Simulation summary

amorphous SiO2 surface with a coverage of 4.1 OH/nm², etch step (*O)2SiF2 + H(g) → (*O)SiF2• + *OH (H• breaking the Si-O back bond, from the O side; once the site has reacted with 1 HF), site with one Si having initial d(Si–F) = 1.57, 1.58 Å and d(Si–O) = 1.60, 1.61 Å, breaking the 1.61 Å bond, cell area 1.45 nm²; r2SCAN+rVV10 (remark: one patch of a glass that a learned potential made; one site of one small amorphous model; the surface is metastable, as it has a lower form); vibrational zero-point correction to ΔE‡ with respect to the pre-reaction adsorption complex 0.03 eV; ΔE_ZPE of adsorption into the pre-reaction state 0.05 eV
clean Ge(111)-(2×2) with adatoms, reaction SiH3Cl(g) → SiH2Cl* + H* (dissociative adsorption; SiH2Cl goes to the Ge rest atom and H to the Ge adatom) at an adatom and the nearest rest atom (bare Ge and bare Ge), slab model with a 1.66 nm² lateral cell; r2SCAN+rVV10; ΔE_ZPE of the intrinsic activation barrier (adsorbed state → TS) -0.04 eV; zero-point vibrational energy (ZPVE) correction to the TS energy, relative to the separated reactants -0.02 eV; ZPE(adsorbed state before reaction) − ZPE(separated reactants) 0.02 eV; ZPE(product) − ZPE(separated reactants) -0.01 eV